Calculated properties

Q: What does binary-encounter-Bethe (BEB) theory on G0W0 levels//ωB97X-D3(BJ) give for gaseous TaF4(OiPr) (name: tetrafluoro(isopropoxo)tantalum) (remark: not checked against measurements)?
A: The electron-impact TICS at 200 eV is 15.6 Å², the electron-impact TICS at 500 eV is 9.85 Å² and the electron-impact TICS at 1000 eV is 6.16 Å².